Simulation summary

a-InGaZnO$_4$ at a low density of 5.53 g/cm³, O atom (bonded to 1 Ga and 3 Zn; to 2 Ga and 2 Zn without the defect; 3.44 Å from the defect) at interstitial H (charge -1; as a hydroxyl; nearest metals In at 2.5 Å, Ga at 2.6 Å, In at 2.8 Å, In at 2.8 Å and Zn at 2.9 Å); DFT (r2SCAN) (remark: such values missed their lab check; a learned potential made the glass; it may ionize in a larger cell; metals trap two of the electrons, and in HSE06 such forms are almost never as stable as charge +1); nuclear quadrupole coupling constant C_Q of ¹⁷O -2.05 MHz; η$_Q$ 0.60
α-quartz SiO2(0001) with 9.7 geminal silanols per nm², etch step (*O)2SiF2 + Cl2(g) → (*O)SiClF2 + *OCl (Cl2 breaking the Si-O back bond), 1.44 nm² cell; r²SCAN+rVV10 (remark: this method missed its lab check on barriers; a lower path may exist); barrier height ΔE‡ above the adsorbed pre-reaction complex 2.76 eV; ΔE$_{TS}$ vs. isolated reactants 2.39 eV; overall reaction barrier, taken as the greatest climb from any state to one after it 2.76 eV